Calculated properties

| crystal | symmetry | system | method | remark | result |
|---|---|---|---|---|---|
| zinc blende ZnS | - | N-on-S substitution, total spin moment of 1 μB in the +2 charge state and 0 μB in the +1 charge state | DFT (r2SCAN) | it has rearranged away from the named sites; one charge would lose its carrier to a band; such values missed their lab check | effective mode energy in charge state +2, one-dimensional +2/+1 configuration coordinate 13 meV; reorganisation energy λ for q = +1, starting at the q = +2 equilibrium geometry 0.95 eV; dimensionless Huang–Rhys coupling constant S for the defect relaxing in charge state +1 from its charge +2 geometry 38; effective mode energy in charge state +1, one-dimensional +2/+1 configuration coordinate 24 meV; emission FWHM at 0 K for electron capture in charge state +2 0.20 eV |
| monoclinic HfO2 | P2_1/c | Ba-on-Hf substitution adjacent to a Ta-on-Hf substitution, total spin moment of 0 μB in the +1 charge state and 1 μB in the 0 charge state | DFT (r2SCAN) | one charge is never the lowest (negative U); such values missed their lab check | effective mode energy in charge state +1, one-dimensional +1/0 configuration coordinate 40 meV; reorganisation energy λ for q = 0, starting at the q = +1 equilibrium geometry 3.67 eV; dimensionless Huang–Rhys coupling constant S for the defect relaxing in charge state 0 from its charge +1 geometry 130; effective mode energy in charge state 0, one-dimensional +1/0 configuration coordinate 27 meV |
| GaAs | - | O-on-As substitution adjacent to an As-site vacancy, overall spin moment 1 μB when the defect charge is +1, 0 μB when it is 0, metastable arrangement when it is +1 | DFT (r2SCAN) | one charge is never the lowest (negative U); one vibration describes it poorly; such values missed their lab check | effective mode energy in charge state +1, one-dimensional +1/0 configuration coordinate 8 meV; dimensionless Huang–Rhys coupling constant S for the defect relaxing in charge state 0 from its charge +1 geometry 28; effective mode energy in charge state 0, one-dimensional +1/0 configuration coordinate 10 meV; emission FWHM at 0 K for electron capture in charge state +1 0.06 eV |
| monoclinic ZrO2 | P2_1/c | Cl-on-O substitution, O site with 3 Zr ligands, mean bond length 2.09 Å, net spin moment 0 μB when the charge is +3 and 1 μB when it is +2, metastable geometry at charge +2 | HISS | it has rearranged away from the named sites; the same atoms are lower as another defect; one charge is never the lowest (negative U); one vibration describes it poorly; such values missed their lab check | effective mode energy in charge state +3, one-dimensional +3/+2 configuration coordinate 47 meV; dimensionless Huang–Rhys coupling constant S for the defect relaxing in charge state +2 from its charge +3 geometry 120; effective mode energy in charge state +2, one-dimensional +3/+2 configuration coordinate 30 meV; emission FWHM at 0 K for electron capture in charge state +3 0.80 eV |
| ordered Hf0.5Zr0.5O2 | Pc | oxygen–zirconium divacancy, 1Hf+2Zr-coordinated O site (mean 2.11 Å), net spin polarization 0 μB in the 0 charge state and 1 μB in the -1 charge state | HISS | one charge is never the lowest (negative U); one vibration describes it poorly; such values missed their lab check | effective mode energy in charge state 0, one-dimensional 0/-1 configuration coordinate 84 meV; dimensionless Huang–Rhys coupling constant S for the defect relaxing in charge state -1 from its charge 0 geometry 120; effective mode energy in charge state -1, one-dimensional 0/-1 configuration coordinate 33 meV |
| bixbyite In2O3 | - | F interstitial adjacent to a H interstitial, total spin moment of 1 μB in the +1 charge state and 0 μB in the 0 charge state | DD-r²SCAN | such values missed their lab check | effective mode energy in charge state +1, one-dimensional +1/0 configuration coordinate 23 meV; reorganisation energy λ for q = 0, starting at the q = +1 equilibrium geometry 1.16 eV; dimensionless Huang–Rhys coupling constant S for the defect relaxing in charge state 0 from its charge +1 geometry 37; effective mode energy in charge state 0, one-dimensional +1/0 configuration coordinate 28 meV; emission FWHM at 0 K for electron capture in charge state +1 0.49 eV |
| tetragonal rutile SnO2 | - | Sc-on-Sn substitution, total spin moment of 1 μB in the 0 charge state and 0 μB in the -1 charge state | DD-r²SCAN | such values missed their lab check | effective mode energy in charge state 0, one-dimensional 0/-1 configuration coordinate 28 meV; reorganisation energy λ for q = -1, starting at the q = 0 equilibrium geometry 1.38 eV; dimensionless Huang–Rhys coupling constant S for the defect relaxing in charge state -1 from its charge 0 geometry 37; effective mode energy in charge state -1, one-dimensional 0/-1 configuration coordinate 32 meV; emission FWHM at 0 K for electron capture in charge state 0 0.55 eV |